DFT results

| crystal | method | theoretical density [g/cm³] | formation energy with respect to competing phases [meV/atom] | E_coh [eV/atom] |
|---|---|---|---|---|
| pyrite-type MgSe2 | r²SCAN | 4.46 | -12 | 3.25 |